| compound | space group | functional | V/N [A^3/atom] |
|---|---|---|---|
| Ti4CN3 | P2/c, monoclinic | DFT (PBEsol) | 9 |
| Zn3Al4Ga | R-3m | MACE-MPA-0 (machine-learned potential) | 16 |